First-principles data

HfC in Fm3̄m, No. 225, Pd diffusing by the vacancy mechanism, on the C sublattice, in a pair with one C vacancy by optB86b-vdW on r2SCAN geometries (remark: the same calculation in r2SCAN missed its lab check) → E_a for diffusion at constant c_v 3.44 eV